Calculated properties

Within LDA, HfTiN2 (space group P-6m2) is found to have a lattice constant a of 3.008 Å, a lattice constant c of 5.189 Å, a density of 10.39 g/cm³, a mean distance to the nearest neighbour of 2.152 Å and a shortest distance between two atoms of 2.137 Å.

A (11-20) slab of titanium tantalum silicide (TiTaSi2) (space group P-6m2) (7.3 Å film) was studied in GGA-PBEsol, where its work function equals 3.59 eV.